First-principles data

interstitial O near the SiO2/Si0.75Ge0.25(110) interface, with Si0.75Ge0.25 strained to match Si, 0.3 Å into Si0.75Ge0.25 from interface 1, Si coordination 2 (charge 0) and 2 (charge -2) | TASK (remark: one site in one model; one charge is only metastable; its rebonding leaves an atom further out short of a bond; the same calculation in HSE06 missed its lab check) | energy of the 0/-1 transition level relative to the valence-band edge of Si0.75Ge0.25 4.12 eV | energy of the -1/-2 transition level relative to the valence-band edge of Si0.75Ge0.25 0.84 eV
interstitially incorporated O close to where the HfO2/SiO2 stack meets a strained Si0.75Ge0.25(001) layer pseudomorphic to Si, 0.0 Å into the Si0.75Ge0.25 from interface 1, the upper (001) face of Si0.75Ge0.25 against SiO2, bonded to 2 Si at charge 0, bonded to 2 Si at charge -2 | r2SCAN (remark: one site in one model; one charge is only metastable; its rebonding leaves an atom further out short of a bond; the defect moves or rebonds away from this site; not converged with the cell's size; the same calculation in HSE06 missed its lab check) | energy of the 0/-1 transition level relative to the valence-band edge of Si0.75Ge0.25 2.63 eV | energy of the 0/-2 transition level relative to the valence-band edge of Si0.75Ge0.25 1.70 eV
N on Si's site near the interface of pseudomorphic Si0.75Ge0.25 on Si(001), Si side of interface 1, 0.3 Å in, site bound to 4 Si | TASK (remark: one site in one model; the same calculation in HSE06 missed its lab check) | energy of the 0/-1 transition level relative to the valence-band edge of Si0.75Ge0.25 0.52 eV